We ran MACE-MPA-0 (machine-learned potential) on a (110)-oriented surface of RhTa2Zr2 (I4/mmm) (9.4 Å thin film) and found that its specific surface energy is 1.84 J m-2.
We ran PBEsol on a (001)-oriented surface of Bi2NaO6Ru (P2_1/c) (8.0 Å thin film) (remark: not the ground state) and found that its specific surface energy is 0.76 J m-2.
We ran HSE06 on a (110)-oriented surface of In3Pd7 (C2/m) (7.8 Å thin film) (remark: doubtful: it includes the strain energy of another functional's geometry) and found that its specific surface energy is 1.37 J m-2.
When a (110)-oriented surface of In2NZr4 (I4_1/amd) (7.8 Å thin film) is calculated with PBEsol, the specific surface energy is 1.96 J m-2.
We ran HSE06 on a (010)-oriented surface of Ca2SrTe3 (Immm) (6.4 Å thin film) and found that its specific surface energy is 0.28 J m-2.
When a (110)-oriented surface of BiInMgSn (P4mm) (7.3 Å thin film) is calculated with r2SCAN, the specific surface energy is 0.37 J m-2.
When a (11-20)-oriented surface of Al2NiTi (P3m1) (7.0 Å thin film) is calculated with EAM (force field), the specific surface energy is 1.27 J m-2.
We ran r2SCAN on the (10-10) surface of Hf3Zr3GaBi2 (P-62m) (19.7 Å film) and found that its specific surface energy is 1.49 J m-2.
We ran WC on a (100)-oriented surface of ordered Mn2Ga0.5Al2.5 (C2/m) (11.8 Å thin film) (remark: doubtful: it includes the strain energy of another functional's geometry) and found that its specific surface energy is 2.12 J m-2.
We ran PET-OMAD-S (machine-learned potential) on the (100) surface of Mg2ZnN2 (I4/mmm) (9.4 Å film) and found that its specific surface energy is 1.61 J m-2.
We ran r²SCAN+SOC on a (10-11)-oriented surface of As2BaNa4 (R-3m) (12.8 Å thin film) (remark: doubtful: it includes the strain energy of another functional's geometry) and found that its specific surface energy is 0.44 J m-2.
When a (100)-oriented surface of InTi (Pmma) (9.7 Å thin film) is calculated with PET-OMat-S (machine-learned potential), the specific surface energy is 0.87 J m-2.